PBEsol predicts that In$_{8}$Co in P-62m, #189 has a computed bandgap of 0.00 eV. HSE06 predicts that PtMo in Pmma, #51 (+0.5% [100] uniaxial strain) has a computed bandgap of 0.00 eV.